InAuSb2 in P3m1 by PBE → energy of formation 0.1 eV/atom
Sr2TiSnO6 in No. 123 by r2SCAN (remark: doubtful: it includes the strain energy of another functional's geometry) → energy of formation -3.0 eV/atom
L12 NiPd3 by PET-OMat-S (machine-learned potential) → energy of formation 0.0 eV/atom
HfZrN2 in No. 156 by MACE-MPA-0 (machine-learned potential) → energy of formation -1.8 eV/atom
Bi5SbSe3Te3 in P3m1 by rVV10 → energy of formation -0.3 eV/atom
HfVTi2O8 in No. 89 by PBE (remark: doubtful: it includes the strain energy of another functional's geometry) → energy of formation -3.0 eV/atom
Zr2CSi in Pmmn by PBE → energy of formation -0.7 eV/atom
D019 MoRh3 in No. 194 by PBE → energy of formation -0.3 eV/atom
Ni4GeSi3 in No. 146 by PBEsol (remark: doubtful: it includes the strain energy of another functional's geometry) → energy of formation -0.4 eV/atom
Pb2ZrTiO6 in P4/mmm by rSCAN (remark: doubtful: it includes the strain energy of another functional's geometry) → energy of formation -2.6 eV/atom
SnReS3Se in P3m1 by MACE-MPA-0 (machine-learned potential) (remark: doubtful: it includes the strain energy of another functional's geometry) → energy of formation -0.1 eV/atom
Hg4S2SeTe in No. 156, P3m1 ordering, 30% unlike pairs by PBE (remark: doubtful: it includes the strain energy of another functional's geometry) → energy of formation -0.2 eV/atom